First-principles data

Formula & Symmetry & Method & Compression modulus [GPa] \\
\hline
Ca3Cu3(AsO4)4 & P2_1/c & r2SCAN meta-GGA & 64 \\